1. ThOs4P12 in Im-3: r²SCAN valence-band separation E_v1 − E_v2 0.51 eV
2. tetragonal Ta3Mo2Pt in P4/mmm, No. 123: r²SCAN optical dielectric constant (real part, 633 nm) 0.04, ε″(633 nm) 41